Q: What does r²SCAN+rVV10 give for a Ga_S⁰ center in Ga₄Se₃S in P3m1, No. 156 (32-atom supercell, elemental reference states) (remark: doubtful: it includes the strain energy of another functional's geometry)?
A: The ΔEf is 3.40 eV.

Q: What does r2SCAN give for a V_Ag⁰ center in chlorargyrite (AgCl) (32-atom supercell, Ag-rich conditions)?
A: The ΔEf is 0.68 eV.

Q: What does PBE+D3(BJ) give for a V_Hg⁰ center in CdHgSTe in P3m1, No. 156 (36-atom supercell, elemental reference states) (remark: doubtful: it includes the strain energy of another functional's geometry)?
A: The ΔEf is 1.94 eV.

Task: estimate the PBE+D3 result for a Sb_P⁰ center in In₃P₂Sb in I-4m2, No. 119 (30-atom supercell, elemental reference states) (remark: doubtful: it includes the strain energy of another functional's geometry).
Answer: ΔEf 0.49 eV

Q: What does r2SCAN give for an In_Cu⁰ center in 3R-CuInO₂ (28-atom supercell, elemental reference states)?
A: The ΔEf is 0.28 eV.

Q: What does LAK give for a Se_Ti⁰ center in TiSnS₃Se in P3m1, No. 156 (24-atom supercell, elemental reference states) (remark: doubtful: it includes the strain energy of another functional's geometry)?
A: The ΔEf is 5.67 eV.

Q: What does r2SCAN give for an Y_In⁰ center in YScInN₃ in P3m1, No. 156 (24-atom supercell, elemental reference states)?
A: The ΔEf is -3.84 eV.

Q: What does PBE give for a neutral Ag vacancy (next to 8 Ag and 4 In) in Ag6InSn in P4/mmm (32-atom cell, from the pure elements) (remark: doubtful)?
A: The ΔEf is 0.64 eV.

Task: estimate the LDA result for a V_Al⁰ center in GaAlNP in R3m, No. 160 (28-atom supercell, elemental reference states) (remark: doubtful: it includes the strain energy of another functional's geometry).
Answer: ΔEf 3.79 eV

Q: What does PBE+D3(BJ) give for a neutral Se vacancy in Sb2SeTe2 in R3m (35-atom cell, from the pure elements)?
A: The ΔEf is 1.72 eV.

Task: estimate the PBEsol result for a neutral H interstitial in rock-salt SnP in Fm-3m (32-atom cell, from the pure elements) (remark: doubtful).
Answer: ΔEf 0.84 eV

Q: What does PET-OMat-S (machine-learned potential) give for a V_Si⁰ center (10-fold site) in CoNiSi₄ in R-3m, No. 166 (24-atom supercell, elemental reference states)?
A: The ΔEf is 1.96 eV.

Q: What does PBE give for a V_Cr⁰ center (site 2 of 3) in Cr₂S₃ in R-3, No. 148 (30-atom supercell, Cr-rich conditions) (remark: doubtful: it includes the strain energy of another functional's geometry)?
A: The ΔEf is 2.60 eV.

Task: estimate the LDA result for a V_W⁰ center (site 1 of 2) in WSeS in C2/m, No. 12 (24-atom supercell, elemental reference states) (remark: doubtful: it includes the strain energy of another functional's geometry).
Answer: ΔEf 5.15 eV

Q: What does revTPSS give for a V_Te⁰ center (next to 3 Mg and 1 Zn) in MgZnTe₂ in P3m1, No. 156 (36-atom supercell, elemental reference states) (remark: doubtful: it includes the strain energy of another functional's geometry)?
A: The ΔEf is 2.92 eV.

Q: What does LDA give for a Mo_W⁰ center (next to 4 S and 2 Se) in W₂Mo₂S₅Se₃ in Pm, No. 6 (24-atom supercell, elemental reference states) (remark: doubtful: it includes the strain energy of another functional's geometry)?
A: The ΔEf is -0.31 eV.

Q: What does vdW-DF-cx give for a neutral O vacancy (site 1 of 3) in PbSn3O8 in Cmmm (24-atom cell, from the pure elements)?
A: The ΔEf is 2.48 eV.

Task: estimate the PET-OMat-S+D3(BJ) (machine-learned potential) result for a V_In⁰ center (site 5 of 5) in In₅P₂As₂Sb in Cm, No. 8 (30-atom supercell, elemental reference states).
Answer: ΔEf 1.30 eV

Q: What does PBE give for a Taᵢ⁰ center in TaC in P3m1, No. 156 (30-atom supercell, C-rich conditions)?
A: The ΔEf is 1.43 eV.

Q: What does PBEsol give for a neutral N vacancy (next to 1 Si) in Hf3Si3N8 in R3 (28-atom cell, from the pure elements) (remark: doubtful)?
A: The ΔEf is 3.69 eV.

Task: estimate the PBE+D3 result for a V_Ga⁰ center in GaAlP₂ in P3m1, No. 156 (36-atom supercell, elemental reference states) (remark: doubtful: it includes the strain energy of another functional's geometry).
Answer: ΔEf 4.44 eV

Task: estimate the PBEsol result for a Ta_Ru⁰ center in TiTaRu₂ in P4/mmm, No. 123 (32-atom supercell, elemental reference states).
Answer: ΔEf 0.36 eV

Q: What does PBE give for a Nᵢ⁰ center in ScInAlN₃ in P3m1, No. 156 (24-atom supercell, elemental reference states)?
A: The ΔEf is 3.43 eV.

Q: What does LDA give for a Zr_Ti⁰ center in Sr₃ZrTi₂O₉ in P-3m1, No. 164 (30-atom supercell, elemental reference states) (remark: doubtful)?
A: The ΔEf is 0.02 eV.